DFT results

GdAu(010) surface (space group Cmcm), top layer Gd, then Au / r2SCAN meta-GGA / directionally averaged tensile surface stress: 0.7 N/m